Bi3SbNb4O16 (P1, no. 1)
functional: r2SCAN
electron effective mass: 1.40 m₀

NaLi2TaSSe3 (Cm)
functional: LDA
electron effective mass: 1.46 m₀

ZrSi2C3 (Imm2, no. 44)
functional: PBEsol
remark: doubtful: the gap is so narrow that the bands may be inverted
electron effective mass: 0.32 m₀

Mg2CdHgS2Se2 (Pmm2, no. 25)
functional: r2SCAN
electron effective mass: 0.18 m₀

Mg3ZnS2Te2 (Pmm2, no. 25)
functional: r2SCAN
electron effective mass: 0.23 m₀

CdBeSSe (P-4m2)
functional: PBEsol
electron effective mass: 0.18 m₀

Al2SeS (P2/m, no. 10)
functional: SCAN+rVV10
electron effective mass: 0.45 m₀

HgZn4Te4S (I-4)
functional: r2SCAN
electron effective mass: 0.10 m₀

NaScCdCl6 (P3)
functional: r2SCAN
electron effective mass: 2.12 m₀

Rb4Na2AsP (P-6m2, no. 187)
functional: r2SCAN
electron effective mass: 0.15 m₀

NaHgSbO4 (I-4, no. 82)
functional: HSE12s
remark: doubtful: it relaxed to a cell whose proportions differ from the given one's by over 8%
electron effective mass: 0.43 m₀

Zn2CdTeO6 (R3, no. 146)
functional: PBEsol
electron effective mass: 0.21 m₀

Mg3GeN3 (R-3)
functional: PBEsol
electron effective mass: 1.04 m₀

Cd3Hg2S4Se (R3m)
functional: mBJ
electron effective mass: 0.18 m₀

Na2Li2BaP2 (R-3m)
functional: WC
electron effective mass: 0.36 m₀

Ga3BP4 (Cm)
functional: LDA
electron effective mass: 0.37 m₀

Zn4STe3 (P3m1, no. 156)
functional: LDA
electron effective mass: 0.11 m₀

CdSnSeO6 (P312, no. 149)
functional: HLE16
electron effective mass: 0.37 m₀

Mg4HgZnTe6 (P3m1, no. 156)
functional: PBEsol
electron effective mass: 0.09 m₀

Ga3Al2N4P (Cm)
functional: PBEsol
electron effective mass: 0.19 m₀

Mg2GeO4 (P-3m1)
functional: r2SCAN-L
electron effective mass: 0.41 m₀

La4Ge2Br3Cl (Cm, no. 8)
functional: HSE06+D3(BJ)
remark: doubtful
electron effective mass: 0.33 m₀

Mg2CdZnO4 (P-42m, no. 111)
functional: r2SCAN
electron effective mass: 0.27 m₀

Rb2K2Ag2AsP (Pm, no. 6)
functional: PBEsol
electron effective mass: 0.36 m₀